Computed values

According to HSE, Rh2BaSi in #166 has a heat of formation of -0.7 eV atom⁻¹.

According to PBEsol+DMFT, Al8CoFeTi2 in #139 (in the Mn2FeCoAl8 lattice) has a calculated band gap of 0.0 eV.

According to PET-OMAD-S (machine-learned potential), Co4W2NbZrTa4 in #38 has a V/N of 15 Å³ per atom.

At the r²SCAN level, Sr2CN2F2 in #164 shows a total (electronic + ionic) dielectric constant of 7.

At the CHGNet 0.3.0 (machine-learned potential) level, HfS in I41md (on the lattice of TiS) (remark: without LO-TO splitting) shows a highest Γ-point phonon frequency of 425 cm^-1.

At the vdW-DF2 level, Mg3Rh2Cu in P4/mmm shows an electronic DOS in a window of about ±0.2 eV centered on the Fermi energy of 0.370 states/eV per atom, an isotropic shear modulus μ (Hill approximation) of 41.01 GPa, a polycrystalline Young's modulus (Hill) of 105.9 GPa, a single-crystal elastic constant C11 of 123.1 GPa, a single-crystal elastic constant C12 of 72.95 GPa and a single-crystal elastic constant C13 of 58.55 GPa.

According to r²SCAN, Ba2Mn3As2O2 in I-4m2 (remark: without LO-TO splitting) has a highest Γ-point phonon frequency of 400 cm^-1.

At the HSE level, ZnAg2Ba in #166 shows an electronic DOS in a window of about ±0.2 eV centered on the Fermi energy of 0.460 states/eV per atom and an average Fermi velocity of 7.053 10⁵ m/s.